Simulation summary

[HSE06+D3(BJ)] tetragonal SiGeO4 (#109) (remark: doubtful: it includes the strain energy of another functional's geometry): energy of mixing from GeO2 and SiO2 in the P42/mnm structure = 29.40 meV/atom
[rigid-ion Morse (force field)] orthorhombic SiGe3O8 (#71): energy of mixing from GeO2 and SiO2 in the P42/mnm structure = 12.64 meV/atom